In4PAs3 (Pm, no. 6), Se substituting for P (SeP), 1 out of 4
functional: r2SCAN
remark: doubtful
energy of substitution: -0.07 eV

cobalt(II) telluride (CoTe) (P4/nmm, no. 129), Br substituting for Te (BrTe), 1 out of 16
functional: MS1
remark: doubtful: it includes the strain energy of another functional's geometry
energy of substitution: 0.83 eV

In4AlAs5 (I-4, no. 82), Ga substituting for In (GaIn), 1 out of 16
functional: PET-OMat-S (machine-learned potential)
energy of substitution: -0.11 eV

beta-strontium orthosilicate, S substituting for O (SO) (site 3 of 4), 1 out of 16
functional: r2SCAN
energy of substitution: 3.67 eV

MgCdHg6S8 (P-42m, no. 111), Se substituting for S (SeS) (next to 1 Cd and 3 Hg), 1 out of 16
functional: SG4
remark: doubtful: it includes the strain energy of another functional's geometry
energy of substitution: -0.02 eV

Ga3BP4 (P-4m2, no. 115), Hg substituting for Ga (HgGa) (site 2 of 2), 1 out of 12
functional: r2SCAN
energy of substitution: 2.08 eV

Y3AuZn2 (P-3m1, no. 164), Ag substituting for Au (AgAu), 1 out of 6
functional: PET-OMat-S (machine-learned potential)
energy of substitution: 1.11 eV

MgZn7S7Te (P1, no. 1), In substituting for Zn (InZn) (site 3 of 7), 1 out of 14
functional: HSE06
remark: doubtful: it includes the strain energy of another functional's geometry
energy of substitution: 2.14 eV

TiSe2O6 (R3), V substituting for Ti, 1 in 4
functional: r2SCAN+D3(BJ)
energy of substitution: 2.75 eV

Sn3Ge2Si2 (P1, no. 1), Al substituting for Si (AlSi) (next to 3 Ge and 1 Si), 1 out of 8
functional: LDA
energy of substitution: -0.11 eV

full-Heusler MnRu2Sb, Fe substituting for Mn (FeMn), 1 out of 8
functional: HSE06
energy of substitution: -0.15 eV

Y3Zn9Al2 (C2/m, no. 12), Pb substituting for Al (PbAl), 1 out of 4
functional: r2SCAN+SOC
remark: doubtful: it includes the strain energy of another functional's geometry
energy of substitution: 0.74 eV

Cd7STe6 (R3m, no. 160), Ga substituting for Cd (GaCd) (site 5 of 7), 1 out of 21
functional: PBEsol
remark: doubtful
energy of substitution: 0.67 eV

AgCu2I4 (I-4, no. 82), Te substituting for I (TeI), 1 out of 20
functional: HSE06
energy of substitution: 1.16 eV

Cu3Sn (I4/mmm, no. 139), Au substituting for Cu (AuCu) (site 2 of 2), 1 out of 24
functional: MACE-MPA-0 (machine-learned potential)
energy of substitution: 0.01 eV

Ga5AlP4As2 (Pm), Si substituting for P (site 1 of 4), 1 in 8
functional: PBEsol
energy of substitution: 1.66 eV